Calculated properties

[DFT (LDA)] Rb₃ClBr₂ (#164): reciprocal of the direction-averaged inverse hole effective mass = 1.416 m₀
[AM05] TlPbIBr₂ (#36) (remark: doubtful): reciprocal of the direction-averaged inverse hole effective mass = 0.885 m₀
[DFT-PBEsol] pyrochlore indium pyrosilicate, sheared by +3.6% between the [001] and [110] axes (remark: doubtful): reciprocal of the direction-averaged inverse hole effective mass = 1.628 m₀
[vdW-DF2] CaZnO2 (Pmmn), -2.4% biaxial strain in the (001) plane: reciprocal of the direction-averaged inverse hole effective mass = 0.899 m₀